We ran G0W0 with spin-orbit coupling on MoO$_2$F$_2$ (molybdenum difluoride dioxide) (R3c, rhombohedral) and found that its calculated band gap is 6.0 eV.

When Cu$_3$TiTe$_3$I (R3m, rhombohedral) is calculated with r2SCAN+rVV10, the formation energy is -0.4 eV/atom.

We ran r2SCANh on Tm2W3O12 (Pba2) and found that its volume is 16 Å³/atom.

When the (100) surface plane of CsSnBi (Pnma, orthorhombic) is calculated with DFT-r2SCAN, the surface energy is 0.2 J/m2.

We ran DFT-r2SCAN on Ca$_3$MgTa$_2$N$_6$ (C2/m, monoclinic) and found that its formation energy is -1.4 eV/atom.

We ran vdW-DF-cx on In$_2$NbS$_2$ (P6$_3$/mmc, hexagonal) and found that its calculated band gap is 0.0 eV.

We ran DFT-r2SCAN on wulfenite (lead molybdate) (temperature: 300) and found that its lattice thermal conductivity along c at 300 K by the Boltzmann equation in r2SCAN is 1.22 W/(m K). Measurements on PbMoO4 (I41/a) find a thermal conductivity of 1.5 W/(m K) (along c).

When Ca6Ti3Ta5N14 (R-3m) is calculated with DFT-r2SCAN, the least plasma energy over polarisations is 1.32 eV, the ratio of the second-greatest to the greatest of the three principal plasma energies is 1, the share of sunlight that a flat surface absorbs is 50 %, the transmittance of daylight through a film 200 nm thick is 3 %, the plasmonic quality −ε1/ε2 at 555 nm is 0.00 and the reflectance at 555 nm is 22 %.

We ran DFT-HSE06 on Ga$_2$Al$_7$As$_9$ (P6$_3$cm, hexagonal) (carriers: electrons) and found that its electron mass in HSE06, in the lightest direction is 0.29 mₑ, its electron mass in HSE06, in the heaviest direction is 0.52 mₑ, its assured density-of-states mass of the electrons in HSE06 is 0.20 mₑ, its complexity factor of the electrons in HSE06 is 6.3, its assured complexity factor of the electrons in HSE06 is 1.2 and its least vertical distance from the electrons' band to the next, near its edge, in HSE06 is 0.00 eV.

We ran rev-vdW-DF2 on LiGe$_2$As$_2$ (R-3m, rhombohedral) and found that its formation energy is -0.2 eV/atom.

When VO$_2$F (vanadium dioxyfluoride) (P6$_3$/m, hexagonal) (start: r²SCAN) is calculated with G0W0 from r2SCAN, the least direct gap by G0W0 from r2SCAN is 5.26 eV and the excess of the least direct gap over the band gap by G0W0 from r2SCAN is 0.20 eV.

When Ba3Ni2O6 (R-3c) is calculated with r2SCAN+U, the formation energy is -2.1 eV/atom.

When the (111) surface plane of Cs$_2$Ge$_2$Te$_5$ (P2$_1$3, cubic) is calculated with r2SCAN+rVV10 (remark: may be polar), the surface energy is 0.2 J/m2.

When γ-gallium selenide is calculated with r2SCAN with independent particles and HSE06's gap, the spread of the onset of absorption between polarisations is 1.38 eV, the electronic permittivity by independent particles is 7.32, the limiting solar efficiency of a film 500 nm thick is 17.5 % and the absorption coefficient at 589 nm is 1.05 per μm. When GaSe (phase not stated) is measured, the electronic permittivity is 7.443 (high frequency).

We ran r2SCAN+U on Cu$_5$ZnPt$_2$O$_8$ (Immm, orthorhombic) (remark: the magnetic order is undecided) and found that its net magnetic moment is 0.1 μB/atom.

When the (100) surface plane of NaTlS (Pnma, orthorhombic) is calculated with DFT-r2SCAN, the surface energy is 0.2 J/m2.

We ran DFT-PBEsol on CaLaAlSi$_2$ (Pnma, orthorhombic) and found that its volume is 22 Å³/atom.

When Tl$_2$MgNiAl$_{14}$F$_{48}$ (R3m, rhombohedral) is calculated with DFT-r2SCAN, the formation energy is -3.7 eV/atom.

We ran DFT-r2SCAN on LaOI (P4/nmm) and found that its shear modulus is 17 GPa and its Young's modulus is 41 GPa.

When PrAuAl (Pnma, orthorhombic) is calculated with DFT-r2SCAN, the phonon-limited resistivity at 300 K along the best direction in r2SCAN is 70.15 μΩ cm, the ratio of the highest to the lowest resistivity by direction in r2SCAN is 1.62, the phonon-limited resistivity at 77 K by Ziman's formula in r2SCAN is 17.15 μΩ cm, the rise of the phonon-limited resistivity with temperature at 300 K in r2SCAN is 0.351 % per K, the Drude lifetime of the electrons at 300 K is 5.6 fs and the plasma energy in r2SCAN is 3.16 eV.

When RbCu$_3$O$_2$ (P-3m1, trigonal) (temperature: 300) is calculated with Boltzmann equation in PET-MAD, on a structure that the potential relaxed and DFT didn't, the mean lattice thermal conductivity at 300 K by the Boltzmann equation in a learned potential is 1.16 W/(m K), the lattice thermal conductivity in its best direction at 300 K by the Boltzmann equation in a learned potential is 1.46 W/(m K), the lattice thermal conductivity in its worst direction at 300 K by the Boltzmann equation in a learned potential is 0.54 W/(m K), the ratio of the best direction's lattice thermal conductivity to the worst's at 300 K by the Boltzmann equation in a learned potential is 2.68, the mean lattice thermal conductivity with one isotope of each element at 300 K by the Boltzmann equation in a learned potential is 1.17 W/(m K) and the mean width of the phonons, as a share of their frequency, at 300 K by the Boltzmann equation in a learned potential is 6.65 %.

We ran r2SCANh on YWN$_3$ (Pna2$_1$, orthorhombic) and found that its calculated band gap is 2.2 eV.

We ran DFT-r2SCAN on Ba6Gd2W3O18 (R-3) and found that its bulk modulus is 116 GPa.

We ran r2SCAN+rVV10 on Pb$_2$CdGeTe$_4$ (R-3m, rhombohedral) and found that its bulk modulus is 50 GPa.

We ran DFT-r2SCAN on the (311) surface of spinel MgIn2O4 (Fd-3m) (remark: may be polar) and found that its surface energy is 1.5 J/m2.

When CsMn3AuTe4 (Ima2) is calculated with r2SCAN+rVV10, the calculated band gap is 1.4 eV.

We ran PBEsol+U on Ti$_{16}$O$_{31}$ (Cm, monoclinic) and found that its electronic permittivity is 6.46, its lowest optical vibration is 86 cm⁻¹, its highest vibration at Γ, with the longitudinal shift is 867 cm⁻¹, its largest principal Born charge of Ti is 7.41 e and its largest principal refractive index is 2.68.

We ran r2SCANh on NaLaFe$_6$Pt$_2$Sb$_{24}$ (R-3, rhombohedral) and found that its formation energy is -0.1 eV/atom.

We ran G0W0 from r2SCAN, with spin-orbit coupling where it matters, averaged at 300 K, over all directions on SiC (silicon carbide) (P6$_3$, hexagonal) (start: r²SCAN, carriers: holes) and found that its mean hole mass by G0W0 is 1.10 mₑ. In experiments on SiC (6H, P63mc), the hole mass is 1 m_e (p-type, Hall measurements).

We ran phonons alone in r2SCAN, at 300 K on Y$_3$GeSe$_2$ (Immm, orthorhombic) (spin-orbit: if heavy) and found that its phonon-limited resistivity at 300 K in r2SCAN, with any correction for spin-orbit coupling is 20.01 μΩ cm and its mean free path of electrons at 300 K in r2SCAN, with any correction for spin-orbit coupling is 11.6 nm.

We ran r2SCAN, of the electrons alone, at long wavelengths on α-mercurous molybdate and found that its birefringence is 0.590 and its refractive index is 2.511.

When BaNd$_2$MnSeS$_4$ (I4/mcm, tetragonal) (substrate: Si(001)) is calculated with DFT-r2SCAN, the strain at the best simple match to Si(001) is 4.0 %, the strain at the best match to Si(001) that keeps its symmetry is 4.0 %, the strain at the best simple match to Si(001) that keeps its symmetry is 4.0 % and the smallest cell that fits Si(001) within 2% is 133 Å².